DFT results

1. SrCuZnGe2(100) surface (P4/nmm, tetragonal), 8.6 Å thin film: r²SCAN+SOC (remark: doubtful) N(E) within ~0.2 eV of EF 0.438 states/eV per atom